Relaxed structures from a DFT study of the reaction Al-N-H* + Si2Cl6 → Al-N-Si(SiCl3)Cl2* + HCl (next cycle's ligand exchange; following N-H* + AlMe3 → N-AlMe2* + CH4 and then N-AlMe2* + NH3 → N-AlMe(NH2)* + CH4 and then N-AlMe(NH2)* + NH3 → N-Al(NH2)2* + CH4; the grafted Al is bonded to one N and two NH2 of the surface; SiCl3 = trichlorosilyl) on β-Si3N4(0001) with 6.0 NH2 and 6.0 NH per nm²

They can include metastable forms, forms that only their symmetry keeps from distorting, and reference structures, such as a clean host or a free molecule. Many lattices were held, and may come from another functional. Learned potentials proposed many of the starting structures, and made any amorphous part.

A slab (1 Al, 6 Cl, 48 H, 71 N and 47 Si atoms), relaxed in r2SCAN+rVV10 with the first 60 atoms held:
173
Lattice="13.1581 0 0 -6.5791 11.3953 0 0 0 27.5" pbc="T T F"
H 10.907 0.976 6
H 6.859 1.361 6
H 1.971 1.461 6
H 4.328 4.775 6
H 0.28 5.159 6
H 8.55 5.26 6
H -2.251 8.573 6
H 6.859 8.958 6
H 1.971 9.058 6
H 4.546 1.866 6.36
H -0.657 2.727 6.36
H 9.268 3.005 6.359
H -2.033 5.664 6.36
H 5.922 6.525 6.36
H 2.69 6.803 6.359
H 4.546 9.463 6.36
H -0.657 10.323 6.36
H -3.89 10.602 6.359
N 8.772 0 7.197
Si 10.487 0.212 7.197
Si 7.731 1.378 7.197
Si 1.52 2.207 7.197
N -0.203 2.392 7.197
N 4.609 2.426 7.197
N 8.752 2.779 7.197
N 2.193 3.798 7.197
Si 3.908 4.011 7.197
Si 1.152 5.177 7.197
Si 8.099 6.006 7.197
N -1.97 6.225 7.197
N 6.376 6.19 7.197
N 2.173 6.577 7.197
N -4.386 7.597 7.197
Si -2.672 7.809 7.197
Si 7.731 8.975 7.197
Si 1.52 9.804 7.197
N -0.203 9.989 7.197
N 4.609 10.023 7.197
N -4.406 10.375 7.197
N 4.386 0 8.649
N 10.985 1.02 8.649
N 1.97 1.372 8.649
N 6.782 1.406 8.649
Si 5.059 1.591 8.649
Si -1.152 2.42 8.649
Si 9.251 3.586 8.649
N -2.193 3.798 8.649
N 4.406 4.818 8.649
N 0.203 5.205 8.649
N 8.549 5.171 8.649
Si -1.52 5.39 8.649
Si 5.427 6.218 8.649
Si 2.672 7.384 8.649
N 4.386 7.597 8.649
N -2.173 8.617 8.649
N 1.97 8.969 8.649
N 6.782 9.003 8.649
Si 5.059 9.188 8.649
Si -1.152 10.017 8.649
Si -3.908 11.183 8.649
N 8.774 0.002 10.115
Si 10.493 0.206 10.094
Si 7.739 1.389 10.098
Si 1.508 2.204 10.104
N -0.216 2.401 10.091
N 4.612 2.403 10.093
N 8.755 2.798 10.095
N 2.193 3.795 10.124
Si 3.914 3.996 10.108
Si 1.159 5.183 10.102
Si 8.086 6.015 10.1
N -1.96 6.214 10.096
N 6.359 6.195 10.1
N 2.185 6.586 10.093
N -4.386 7.604 10.132
Si -2.663 7.799 10.106
Si 7.734 8.988 10.097
Si 1.509 9.809 10.088
N -0.217 9.975 10.1
N 4.614 10.014 10.097
N -4.401 10.387 10.098
N 10.985 1.028 11.531
N 6.792 1.397 11.543
Si 5.074 1.554 11.54
Si 9.242 3.62 11.546
Si 2.676 7.396 11.545
N 1.982 8.978 11.531
N 6.779 9.005 11.544
N 1.953 1.365 11.556
Si -1.159 2.421 11.552
N 4.406 4.794 11.565
N 0.221 5.234 11.56
N 8.545 5.201 11.555
Si -1.5 5.396 11.563
Si 5.409 6.201 11.559
N -2.167 8.586 11.571
Si 5.055 9.218 11.583
Si -1.144 9.978 11.576
Si -3.916 11.186 11.568
N -2.194 3.809 11.656
N 4.387 7.606 11.666
N -2.189 11.358 11.659
N -0.145 2.434 12.933
N 4.572 2.398 12.914
N 8.688 2.774 12.921
N 6.42 6.219 12.933
N 2.186 6.537 12.949
Si 10.49 0.242 12.993
Si 7.704 1.38 13.017
Si 1.555 2.216 13.019
Si 3.93 3.966 13.038
Si 1.162 5.159 13.019
Si 8.103 5.997 13.032
N -2.018 6.253 12.951
Si -2.686 7.821 13.039
Si 7.706 8.93 12.984
Si 1.6 9.846 12.966
N -0.11 9.969 12.961
N 4.575 10.069 12.98
N -4.441 10.31 12.956
N 8.784 0.041 13.125
N 2.211 3.806 13.138
N 8.758 7.59 13.201
H 4.177 1.776 13.618
H -0.443 3.166 13.584
H -2.396 5.61 13.646
H 2.944 6.536 13.63
H -3.668 10.236 13.623
H -0.441 10.662 13.637
H 9.347 2.901 13.679
H 5.904 6.478 13.771
N 10.924 1.095 14.439
N 6.758 1.259 14.441
N 2.129 1.417 14.425
H 11.813 1.581 14.446
N 0.163 5.067 14.422
N -2.268 8.739 14.435
N 2.302 9.046 14.389
N 6.632 9.04 14.435
N 4.515 4.516 14.543
N 8.629 5.18 14.461
H 1.945 8.096 14.475
Al 4.414 9.052 14.533
H 1.894 0.46 14.629
H 5.518 4.389 14.628
H -0.479 5.83 14.59
H -1.295 8.952 14.603
H 6.041 1.933 14.661
H 8.208 4.29 14.685
H 6.739 10.019 14.702
H 10.213 1.615 14.935
H 4.312 5.46 14.867
H 7.041 8.505 15.203
H 1.977 9.557 15.224
H 7.21 0.885 15.268
H 2.27 1.98 15.253
H 0.667 4.831 15.269
H 8.686 5.764 15.286
N 4.387 7.368 15.264
H -2.734 8.469 15.292
H 3.524 7.107 15.732
H 4.232 11.176 15.778
H 5.121 7.167 15.938
N 4.548 10.249 16.12
H 5.549 10.356 16.284
Cl 1.173 7.331 17.017
Cl 1.888 10.76 17.106
Si 3.922 9.772 17.734
Cl 5.849 8.708 18.107
Si 2.59 7.938 18.408
Cl 3.614 6.219 18.824
Cl 4.224 11.193 19.187
Cl 1.586 8.506 20.083

A slab (1 Al, 5 Cl, 47 H, 71 N and 47 Si atoms), relaxed in r2SCAN+rVV10 with the first 60 atoms held:
171
Lattice="13.1581 0 0 -6.5791 11.3953 0 0 0 27.5" pbc="T T F"
H 10.907 0.976 6
H 6.859 1.361 6
H 1.971 1.461 6
H 4.328 4.775 6
H 0.28 5.159 6
H 8.55 5.26 6
H -2.251 8.573 6
H 6.859 8.958 6
H 1.971 9.058 6
H 4.546 1.866 6.36
H -0.657 2.727 6.36
H 9.268 3.005 6.359
H -2.033 5.664 6.36
H 5.922 6.525 6.36
H 2.69 6.803 6.359
H 4.546 9.463 6.36
H -0.657 10.323 6.36
H -3.89 10.602 6.359
N 8.772 0 7.197
Si 10.487 0.212 7.197
Si 7.731 1.378 7.197
Si 1.52 2.207 7.197
N -0.203 2.392 7.197
N 4.609 2.426 7.197
N 8.752 2.779 7.197
N 2.193 3.798 7.197
Si 3.908 4.011 7.197
Si 1.152 5.177 7.197
Si 8.099 6.006 7.197
N -1.97 6.225 7.197
N 6.376 6.19 7.197
N 2.173 6.577 7.197
N -4.386 7.597 7.197
Si -2.672 7.809 7.197
Si 7.731 8.975 7.197
Si 1.52 9.804 7.197
N -0.203 9.989 7.197
N 4.609 10.023 7.197
N -4.406 10.375 7.197
N 4.386 0 8.649
N 10.985 1.02 8.649
N 1.97 1.372 8.649
N 6.782 1.406 8.649
Si 5.059 1.591 8.649
Si -1.152 2.42 8.649
Si 9.251 3.586 8.649
N -2.193 3.798 8.649
N 4.406 4.818 8.649
N 0.203 5.205 8.649
N 8.549 5.171 8.649
Si -1.52 5.39 8.649
Si 5.427 6.218 8.649
Si 2.672 7.384 8.649
N 4.386 7.597 8.649
N -2.173 8.617 8.649
N 1.97 8.969 8.649
N 6.782 9.003 8.649
Si 5.059 9.188 8.649
Si -1.152 10.017 8.649
Si -3.908 11.183 8.649
N 8.771 0.002 10.12
Si 10.491 0.206 10.096
Si 7.741 1.395 10.099
Si 1.506 2.205 10.103
N -0.216 2.398 10.091
N 4.613 2.407 10.091
N 8.756 2.8 10.097
N 2.193 3.796 10.13
Si 3.913 3.996 10.104
Si 1.157 5.185 10.104
Si 8.085 6.009 10.105
N -1.961 6.214 10.095
N 6.357 6.193 10.103
N 2.184 6.586 10.096
N -4.387 7.6 10.133
Si -2.665 7.798 10.105
Si 7.735 8.986 10.097
Si 1.509 9.808 10.091
N -0.217 9.976 10.098
N 4.61 10.013 10.091
N -4.4 10.387 10.095
N 10.981 1.025 11.534
N 6.795 1.413 11.547
Si 5.077 1.558 11.537
N 1.975 8.977 11.537
N 6.78 9.012 11.546
N 1.953 1.367 11.555
Si -1.163 2.418 11.551
Si 9.244 3.614 11.559
N -2.194 3.808 11.647
N 4.408 4.793 11.566
N 0.216 5.228 11.558
N 8.533 5.19 11.562
Si -1.506 5.394 11.561
Si 5.411 6.202 11.566
Si 2.669 7.394 11.553
N -2.172 8.589 11.568
Si 5.055 9.212 11.567
Si -1.148 9.98 11.57
Si -3.909 11.192 11.557
N -2.185 11.366 11.647
N 4.385 7.6 11.671
N -0.154 2.42 12.93
N 4.551 2.404 12.906
N 8.733 2.755 12.943
N 6.416 6.207 12.946
N -2.03 6.253 12.945
N 2.167 6.535 12.949
N 4.552 10.054 12.948
N -4.417 10.321 12.947
Si 10.497 0.232 12.997
Si 7.717 1.385 13.014
Si 1.539 2.209 13.018
Si 3.903 3.971 13.012
Si 1.142 5.159 13.025
Si 8.107 6 13.038
Si -2.694 7.822 13.035
Si 7.713 8.958 12.987
Si 1.585 9.846 12.971
N -0.121 9.983 12.954
N 8.784 0.037 13.145
N 2.195 3.8 13.161
N 8.747 7.602 13.196
H 4.152 1.779 13.605
H 9.5 2.686 13.615
H -0.485 3.105 13.613
H -2.422 5.614 13.638
H -3.639 10.231 13.608
H -0.455 10.678 13.627
H 2.897 6.524 13.66
H 5.955 6.577 13.775
N 10.909 1.166 14.39
N 6.721 1.269 14.417
N 2.118 1.399 14.424
N 0.143 5.066 14.424
N -2.27 8.739 14.431
N 2.261 9.06 14.407
N 6.655 9.116 14.429
N 4.427 4.696 14.479
N 8.659 5.19 14.451
H 1.952 8.096 14.522
Al 4.475 9.049 14.487
H 1.902 0.426 14.571
H 11.876 1.409 14.552
H 6.028 1.985 14.58
H 8.379 4.229 14.592
H -0.507 5.827 14.575
H -1.29 8.936 14.587
H 5.418 4.661 14.686
H 6.77 10.083 14.734
H 4.379 6.436 15.029
H 10.43 0.924 15.246
H 6.992 8.531 15.195
H 1.928 9.569 15.228
H 7.2 1.021 15.274
H 2.12 1.931 15.284
H 3.904 4.455 15.315
H 0.654 4.871 15.277
H 8.616 5.721 15.311
N 4.47 7.415 15.298
H -2.716 8.44 15.289
N 4.482 9.732 16.282
H 3.702 10.293 16.613
H 5.317 10.176 16.651
Si 4.373 7.819 16.937
Cl 0.808 7.088 17.16
Cl 4.104 5.709 17.689
Cl 1.603 10.172 17.797
Si 2.32 8.195 18.038
Cl 6.123 8.122 18.078
Cl 2.284 7.867 20.045

A slab (1 Al, 5 Cl, 47 H, 71 N and 47 Si atoms), relaxed in r2SCAN+rVV10 with the first 60 atoms held:
171
Lattice="13.1581 0 0 -6.5791 11.3953 0 0 0 27.5" pbc="T T F"
H 10.907 0.976 6
H 6.859 1.361 6
H 1.971 1.461 6
H 4.328 4.775 6
H 0.28 5.159 6
H 8.55 5.26 6
H -2.251 8.573 6
H 6.859 8.958 6
H 1.971 9.058 6
H 4.546 1.866 6.36
H -0.657 2.727 6.36
H 9.268 3.005 6.359
H -2.033 5.664 6.36
H 5.922 6.525 6.36
H 2.69 6.803 6.359
H 4.546 9.463 6.36
H -0.657 10.323 6.36
H -3.89 10.602 6.359
N 8.772 0 7.197
Si 10.487 0.212 7.197
Si 7.731 1.378 7.197
Si 1.52 2.207 7.197
N -0.203 2.392 7.197
N 4.609 2.426 7.197
N 8.752 2.779 7.197
N 2.193 3.798 7.197
Si 3.908 4.011 7.197
Si 1.152 5.177 7.197
Si 8.099 6.006 7.197
N -1.97 6.225 7.197
N 6.376 6.19 7.197
N 2.173 6.577 7.197
N -4.386 7.597 7.197
Si -2.672 7.809 7.197
Si 7.731 8.975 7.197
Si 1.52 9.804 7.197
N -0.203 9.989 7.197
N 4.609 10.023 7.197
N -4.406 10.375 7.197
N 4.386 0 8.649
N 10.985 1.02 8.649
N 1.97 1.372 8.649
N 6.782 1.406 8.649
Si 5.059 1.591 8.649
Si -1.152 2.42 8.649
Si 9.251 3.586 8.649
N -2.193 3.798 8.649
N 4.406 4.818 8.649
N 0.203 5.205 8.649
N 8.549 5.171 8.649
Si -1.52 5.39 8.649
Si 5.427 6.218 8.649
Si 2.672 7.384 8.649
N 4.386 7.597 8.649
N -2.173 8.617 8.649
N 1.97 8.969 8.649
N 6.782 9.003 8.649
Si 5.059 9.188 8.649
Si -1.152 10.017 8.649
Si -3.908 11.183 8.649
N 8.774 0.003 10.123
Si 10.496 0.203 10.097
Si 7.74 1.391 10.098
Si 1.508 2.206 10.102
N -0.216 2.4 10.09
N 4.612 2.404 10.092
N 8.756 2.798 10.095
N 2.192 3.797 10.124
Si 3.913 3.996 10.107
Si 1.159 5.186 10.102
Si 8.086 6.013 10.1
N -1.96 6.213 10.097
N 6.36 6.192 10.098
N 2.183 6.589 10.095
N -4.386 7.603 10.131
Si -2.664 7.798 10.104
Si 7.733 8.988 10.097
Si 1.51 9.809 10.092
N -0.216 9.977 10.1
N 4.612 10.011 10.099
N -4.401 10.388 10.097
N 10.989 1.021 11.536
N 6.792 1.403 11.545
Si 5.071 1.555 11.539
Si -1.159 2.418 11.55
Si 9.245 3.618 11.548
Si 2.679 7.398 11.548
N 1.979 8.98 11.542
N 6.778 9.007 11.541
N 1.956 1.369 11.553
N 4.407 4.792 11.564
N 0.223 5.237 11.562
N 8.542 5.195 11.554
Si -1.499 5.397 11.564
Si 5.409 6.2 11.555
N -2.166 8.588 11.568
Si 5.053 9.215 11.587
Si -1.147 9.981 11.572
Si -3.918 11.188 11.566
N -2.192 3.809 11.654
N 4.389 7.602 11.656
N -2.191 11.361 11.657
N -0.141 2.443 12.926
N 4.565 2.397 12.915
N 8.715 2.763 12.929
N 6.422 6.212 12.928
Si 10.503 0.234 13.004
Si 7.713 1.38 13.009
Si 1.555 2.219 13.015
Si 3.929 3.969 13.037
Si 1.168 5.166 13.018
Si 8.107 6.001 13.027
N -2.017 6.255 12.952
N 2.19 6.542 12.953
Si -2.69 7.824 13.033
Si 7.705 8.941 12.981
Si 1.593 9.844 12.98
N -0.115 9.981 12.959
N 4.565 10.054 12.987
N -4.447 10.321 12.953
N 2.211 3.809 13.142
N 8.788 0.037 13.157
N 8.757 7.595 13.187
H 4.153 1.773 13.608
H 9.473 2.743 13.607
H -0.439 3.181 13.57
H -2.42 5.615 13.636
H 2.938 6.568 13.648
H -3.688 10.265 13.637
H -0.45 10.68 13.627
H 5.908 6.491 13.758
N 10.927 1.168 14.392
N 6.731 1.272 14.423
N 2.126 1.414 14.424
H 11.799 1.672 14.448
N 0.17 5.079 14.424
N 8.648 5.189 14.449
N -2.277 8.743 14.431
N 2.259 9.027 14.413
N 6.644 8.989 14.423
N 4.508 4.526 14.544
H 1.895 8.08 14.5
H 1.813 0.482 14.646
H 6.015 1.966 14.585
H 8.317 4.25 14.62
H 5.518 4.438 14.613
H -0.497 5.822 14.582
H -1.306 8.962 14.598
Al 4.468 9.077 14.581
H 4.278 5.474 14.845
H 6.731 9.926 14.82
H 10.239 1.442 15.075
H 7.047 8.372 15.128
H 2.235 1.99 15.248
H 7.213 1.024 15.277
H 0.658 4.826 15.274
H 8.654 5.746 15.293
N 4.378 7.357 15.254
H -2.763 8.499 15.284
H 2.005 9.548 15.252
H 5.186 7.067 15.8
H 4.619 11.19 15.767
H 3.592 7.23 15.888
N 4.518 10.214 16.064
Cl -4.801 10.341 17.271
Cl 7.294 7.231 17.498
Si 4.809 9.942 17.67
Si 6.952 9.153 18.208
Cl 3.534 8.562 18.524
Cl 11.284 0.289 18.765
Cl 7.376 9.126 20.199

A slab (1 Al, 5 Cl, 47 H, 71 N and 47 Si atoms), relaxed in r2SCAN+rVV10 with the first 60 atoms held:
171
Lattice="13.1581 0 0 -6.5791 11.3953 0 0 0 27.5" pbc="T T F"
H 10.907 0.976 6
H 6.859 1.361 6
H 1.971 1.461 6
H 4.328 4.775 6
H 0.28 5.159 6
H 8.55 5.26 6
H -2.251 8.573 6
H 6.859 8.958 6
H 1.971 9.058 6
H 4.546 1.866 6.36
H -0.657 2.727 6.36
H 9.268 3.005 6.359
H -2.033 5.664 6.36
H 5.922 6.525 6.36
H 2.69 6.803 6.359
H 4.546 9.463 6.36
H -0.657 10.323 6.36
H -3.89 10.602 6.359
N 8.772 0 7.197
Si 10.487 0.212 7.197
Si 7.731 1.378 7.197
Si 1.52 2.207 7.197
N -0.203 2.392 7.197
N 4.609 2.426 7.197
N 8.752 2.779 7.197
N 2.193 3.798 7.197
Si 3.908 4.011 7.197
Si 1.152 5.177 7.197
Si 8.099 6.006 7.197
N -1.97 6.225 7.197
N 6.376 6.19 7.197
N 2.173 6.577 7.197
N -4.386 7.597 7.197
Si -2.672 7.809 7.197
Si 7.731 8.975 7.197
Si 1.52 9.804 7.197
N -0.203 9.989 7.197
N 4.609 10.023 7.197
N -4.406 10.375 7.197
N 4.386 0 8.649
N 10.985 1.02 8.649
N 1.97 1.372 8.649
N 6.782 1.406 8.649
Si 5.059 1.591 8.649
Si -1.152 2.42 8.649
Si 9.251 3.586 8.649
N -2.193 3.798 8.649
N 4.406 4.818 8.649
N 0.203 5.205 8.649
N 8.549 5.171 8.649
Si -1.52 5.39 8.649
Si 5.427 6.218 8.649
Si 2.672 7.384 8.649
N 4.386 7.597 8.649
N -2.173 8.617 8.649
N 1.97 8.969 8.649
N 6.782 9.003 8.649
Si 5.059 9.188 8.649
Si -1.152 10.017 8.649
Si -3.908 11.183 8.649
N 8.773 0.002 10.117
Si 10.494 0.204 10.098
Si 7.74 1.391 10.098
Si 1.506 2.205 10.104
N -0.217 2.398 10.092
N 4.612 2.407 10.091
N 8.755 2.797 10.093
N 2.193 3.796 10.129
Si 3.913 3.996 10.103
Si 1.158 5.185 10.103
Si 8.086 6.012 10.101
N -1.963 6.213 10.094
N 6.358 6.194 10.102
N 2.186 6.586 10.097
N -4.387 7.603 10.132
Si -2.664 7.798 10.104
Si 7.733 8.988 10.098
Si 1.51 9.809 10.091
N -0.216 9.977 10.098
N 4.612 10.01 10.098
N -4.401 10.388 10.096
N 10.985 1.021 11.536
N 6.793 1.41 11.544
Si 5.076 1.56 11.539
Si 9.243 3.613 11.55
N 1.979 8.978 11.537
N 6.78 9.009 11.547
N 1.954 1.368 11.557
Si -1.163 2.415 11.553
N -2.196 3.804 11.649
N 4.407 4.798 11.562
N 0.214 5.224 11.554
N 8.54 5.191 11.553
Si -1.506 5.391 11.558
Si 5.413 6.206 11.564
Si 2.67 7.395 11.557
N -2.168 8.59 11.566
Si 5.054 9.218 11.586
Si -1.145 9.982 11.57
Si -3.909 11.191 11.56
N 4.387 7.603 11.682
N -2.185 11.367 11.651
N -0.153 2.427 12.934
N 4.558 2.412 12.909
N 8.713 2.763 12.932
N 6.427 6.197 12.939
N -2.028 6.251 12.941
N 2.156 6.538 12.949
N -4.419 10.318 12.948
Si 10.494 0.237 13.005
Si 7.711 1.38 13.012
Si 1.542 2.21 13.02
Si 3.903 3.977 13.006
Si 1.138 5.16 13.022
Si 8.118 5.995 13.029
Si -2.688 7.822 13.031
Si 7.718 8.95 12.983
Si 1.59 9.844 12.973
N -0.118 9.978 12.955
N 4.564 10.061 12.977
N 8.782 0.038 13.133
N 2.196 3.804 13.161
N 8.755 7.596 13.189
H 4.157 1.789 13.611
H 9.468 2.74 13.614
H -0.46 3.148 13.594
H -2.42 5.613 13.634
H -3.642 10.233 13.61
H -0.45 10.673 13.629
H 2.864 6.55 13.682
H 5.985 6.587 13.766
N 10.89 1.141 14.415
N 6.735 1.259 14.423
N 2.125 1.4 14.424
N 0.126 5.057 14.413
N 8.665 5.185 14.447
N -2.269 8.74 14.428
N 2.27 9.067 14.411
N 6.665 9.074 14.426
N 4.431 4.714 14.474
Al 4.44 9.074 14.549
H 1.891 0.43 14.566
H 11.778 1.597 14.55
H 6.041 1.965 14.62
H 8.339 4.243 14.613
H -0.528 5.817 14.55
H 1.944 8.113 14.551
H -1.293 8.95 14.585
H 5.415 4.617 14.7
H 6.782 10.033 14.751
H 4.463 6.492 14.865
H 10.196 1.355 15.115
H 7.002 8.466 15.171
H 1.969 9.608 15.229
H 7.2 0.941 15.265
H 2.09 1.928 15.286
H 3.868 4.467 15.282
H 0.647 4.896 15.268
H 8.652 5.733 15.298
N 4.449 7.413 15.324
H -2.72 8.452 15.286
H 4.391 11.076 16.038
N 4.551 10.082 16.198
H 5.517 10.037 16.522
Si 3.944 7.283 16.928
Cl 2.228 6.079 17.03
Cl 1.989 10.764 17.218
Si 3.583 9.439 17.814
Cl 5.325 6.236 18.066
Cl 5.069 10.319 18.995
Cl 2.443 8.707 19.488

A slab (1 Al, 5 Cl, 47 H, 71 N and 47 Si atoms), relaxed in r2SCAN+rVV10 with the first 60 atoms held:
171
Lattice="13.1581 0 0 -6.5791 11.3953 0 0 0 27.5" pbc="T T F"
H 10.907 0.976 6
H 6.859 1.361 6
H 1.971 1.461 6
H 4.328 4.775 6
H 0.28 5.159 6
H 8.55 5.26 6
H -2.251 8.573 6
H 6.859 8.958 6
H 1.971 9.058 6
H 4.546 1.866 6.36
H -0.657 2.727 6.36
H 9.268 3.005 6.359
H -2.033 5.664 6.36
H 5.922 6.525 6.36
H 2.69 6.803 6.359
H 4.546 9.463 6.36
H -0.657 10.323 6.36
H -3.89 10.602 6.359
N 8.772 0 7.197
Si 10.487 0.212 7.197
Si 7.731 1.378 7.197
Si 1.52 2.207 7.197
N -0.203 2.392 7.197
N 4.609 2.426 7.197
N 8.752 2.779 7.197
N 2.193 3.798 7.197
Si 3.908 4.011 7.197
Si 1.152 5.177 7.197
Si 8.099 6.006 7.197
N -1.97 6.225 7.197
N 6.376 6.19 7.197
N 2.173 6.577 7.197
N -4.386 7.597 7.197
Si -2.672 7.809 7.197
Si 7.731 8.975 7.197
Si 1.52 9.804 7.197
N -0.203 9.989 7.197
N 4.609 10.023 7.197
N -4.406 10.375 7.197
N 4.386 0 8.649
N 10.985 1.02 8.649
N 1.97 1.372 8.649
N 6.782 1.406 8.649
Si 5.059 1.591 8.649
Si -1.152 2.42 8.649
Si 9.251 3.586 8.649
N -2.193 3.798 8.649
N 4.406 4.818 8.649
N 0.203 5.205 8.649
N 8.549 5.171 8.649
Si -1.52 5.39 8.649
Si 5.427 6.218 8.649
Si 2.672 7.384 8.649
N 4.386 7.597 8.649
N -2.173 8.617 8.649
N 1.97 8.969 8.649
N 6.782 9.003 8.649
Si 5.059 9.188 8.649
Si -1.152 10.017 8.649
Si -3.908 11.183 8.649
N 8.771 0.002 10.12
Si 10.491 0.207 10.096
Si 7.741 1.394 10.099
Si 1.506 2.205 10.103
N -0.216 2.398 10.091
N 4.613 2.406 10.091
N 8.756 2.8 10.097
N 2.193 3.796 10.129
Si 3.913 3.995 10.104
Si 1.157 5.185 10.104
Si 8.085 6.009 10.104
N -1.961 6.214 10.095
N 6.357 6.193 10.103
N 2.184 6.586 10.096
N -4.387 7.6 10.133
Si -2.665 7.798 10.105
Si 7.735 8.986 10.097
Si 1.509 9.808 10.091
N -0.217 9.976 10.098
N 4.61 10.013 10.091
N -4.4 10.387 10.095
N 10.981 1.025 11.534
N 6.795 1.413 11.547
Si 5.077 1.558 11.538
N 1.975 8.977 11.537
N 6.78 9.011 11.546
N 1.954 1.368 11.555
Si -1.163 2.418 11.551
Si 9.244 3.614 11.558
N -2.194 3.807 11.647
N 4.408 4.793 11.565
N 0.216 5.227 11.558
N 8.533 5.19 11.562
Si -1.505 5.393 11.561
Si 5.411 6.202 11.566
Si 2.669 7.394 11.554
N -2.172 8.59 11.568
Si 5.055 9.212 11.567
Si -1.148 9.981 11.57
Si -3.909 11.192 11.558
N -2.186 11.365 11.648
N 4.385 7.6 11.671
N -0.154 2.42 12.93
N 4.552 2.405 12.906
N 8.733 2.757 12.943
N 6.416 6.207 12.946
N -2.029 6.253 12.945
N 2.166 6.536 12.949
N 4.553 10.054 12.949
N -4.418 10.321 12.947
Si 10.498 0.233 12.997
Si 7.717 1.386 13.014
Si 1.54 2.209 13.018
Si 3.904 3.971 13.013
Si 1.143 5.159 13.025
Si 8.108 6 13.038
Si -2.694 7.822 13.034
Si 7.713 8.957 12.986
Si 1.585 9.847 12.97
N -0.121 9.983 12.954
N 8.784 0.038 13.144
N 2.196 3.801 13.161
N 8.747 7.602 13.196
H 4.153 1.78 13.607
H 9.5 2.688 13.615
H -0.485 3.105 13.613
H -2.421 5.615 13.638
H -3.64 10.231 13.608
H -0.455 10.677 13.628
H 2.893 6.529 13.663
H 5.954 6.573 13.775
N 10.909 1.165 14.391
N 6.724 1.27 14.418
N 2.116 1.399 14.425
N 0.143 5.066 14.425
N -2.269 8.738 14.432
N 2.262 9.063 14.407
N 6.654 9.112 14.43
N 4.43 4.697 14.479
N 8.657 5.191 14.452
H 1.949 8.101 14.526
Al 4.478 9.05 14.489
H 1.9 0.426 14.572
H 11.875 1.407 14.557
H 6.032 1.986 14.586
H 8.377 4.232 14.598
H -0.506 5.827 14.575
H -1.29 8.932 14.592
H 5.421 4.661 14.683
H 6.774 10.077 14.74
H 4.376 6.438 15.031
H 10.424 0.93 15.245
H 6.988 8.521 15.191
H 1.929 9.577 15.225
H 7.201 1.013 15.273
H 2.116 1.931 15.284
H 3.908 4.46 15.316
H 0.656 4.875 15.278
H 8.62 5.725 15.311
N 4.466 7.417 15.302
H -2.719 8.441 15.289
N 4.479 9.734 16.283
H 3.708 10.31 16.61
H 5.319 10.161 16.66
Si 4.334 7.823 16.939
Cl 0.748 7.147 17.123
Cl 4.017 5.715 17.682
Cl 1.587 10.217 17.762
Si 2.271 8.23 18.012
Cl 6.054 8.101 18.128
Cl 2.209 7.906 20.019
